DFT results

With PET-MAD (a learned potential), we obtain for the Σ5 (310) symmetric tilt grain boundary in copper an EGB of 0.946 J m-2 and a grain boundary expansion of 0.297 Å.

With PET-MAD (a learned potential), we obtain for a Σ11(332) grain boundary in Mo an EGB of 1.78 J m-2 and a grain boundary expansion of 0.170 Å.